{"compound": "NiAuAgIn2", "space_group": "P3m1", "system": "neutral Va(In) defect (next to 3 Ag, 3 Au, 3 In and 2 Ni), 30-atom host supercell, chemical potentials taken from the elemental phases", "method": "GGA-PBEsol", "remark": "doubtful", "defect formation energy [eV]": 1.33}